DFT results

Pt2FeGe2 (space group Cmcm) by DFT (PBE) → cell parameter a 3.616 Å, unit-cell parameter b 12.38 Å, lattice constant c 7.230 Å